First-principles data

Q: What does r²SCAN with half a core hole give for an O atom (of a hydroxyl; neighbours Ga at 1.86 Å (which has 5 O), In at 2.17 Å (6 O); H at 1.035 Å; 1.03 Å from the defect) at interstitial H (charge +1; as a hydroxyl; nearest metals Ga at 2.3 Å, Zn at 2.6 Å, In at 2.8 Å, In at 2.9 Å and In at 3.0 Å) in amorphous InGaZnO4 (1 eV broadening, energy scale calibrated to ZnO's measured peak) (remark: not checked against measurements; a learned potential made the glass; includes a lasting rearrangement of the glass)?
A: The peak cross-section of the O K-edge absorption (1st of 2 peaks) is 0.85 Mb and the peak cross-section of the O K-edge absorption (2nd of 2 peaks) is 1.89 Mb.